Simulation summary

According to rev-vdW-DF2 on r2SCAN+rVV10 geometries, one HCl molecule in amorphous phase of GeS$_{2}$ (remark: not checked against measurements; a learned potential made the glass; for the intact gas, which may also react with the glass; may be too low, as a cell with no path isn't counted; in some cells the top is approximate, as no saddle converged) has a barrier to permeation (highest point of the easiest path through the glass, relative to the free gas, median over 4 cells) of 0.39 eV and a barrier to diffusion (highest point of the easiest path through the glass, relative to the lowest site, median over 4 cells) of 0.79 eV. At the PBE0-D3(BJ) on r2SCAN+rVV10 geometries level, one NO molecule in amorphous phase of TiSi$_{2}$O$_{6}$ (remark: not checked against measurements; a learned potential made the glass; the search can miss sites where the gas takes an electron or reacts; in some cells the top is approximate, as no saddle converged) shows a barrier to permeation (highest point of the easiest path through the glass, relative to the free gas, median over 5 cells) of 0.88 eV.